Computed values

Formula; Symmetry; Case; Method; Result
cubic LiFeRhSn; F4̄3m, No. 216; -; DFT (r2SCAN); volume 14.8 Å³/atom
monoclinic InTiF₄; C2/c, No. 15; -; r2SCAN+U; volume 15.2 Å³/atom
Nb3Pd; Pm-3n; (221) surface; DFT (r2SCAN); work function 3.90 eV
Ba2La2MgIr2O12; R-3; -; DFT (r2SCAN); bulk modulus 110 GPa